Simulation summary

COS on clean RuAl(110), associative (non-dissociative) adsorption at 1.00 nm⁻²
functional: r²SCAN+rVV10
remark: at best metastable, as a reacted form is lower in r2SCAN+rVV10
shortest S_ads–Al_surf bond distance: 2.45 angstrom
shortest S_ads–Ru_surf bond distance: 2.41 angstrom
shortest C_ads–Ru_surf bond distance: 1.98 angstrom
shortest O_ads–Al_surf bond distance: 1.92 angstrom
largest adsorption-induced change in S-C bond length: 0.251 angstrom
largest adsorption-induced change in C-O bond length: 0.151 angstrom

H2S adsorbed on fluorinated α-Al2O3(1-102) with 8.2 terminal F and 8.2 bridging F per nm², associative (non-dissociative) adsorption at 0.82 nm⁻²
functional: r²SCAN+rVV10
remark: the surface is metastable, as it has a lower form; a bond of the surface opens
shortest S_ads–Al_surf bond distance: 2.45 angstrom
shortest hydrogen bond donated by the adsorbate's S-H group, H···F distance: 1.88 angstrom
largest adsorption-induced change in S-H bond length: 0.021 angstrom

CH3CH2SH on clean Al(111), associative (non-dissociative) adsorption at 0.91 nm⁻²
functional: rev-vdW-DF2
shortest S_ads–Al_surf bond distance: 2.64 angstrom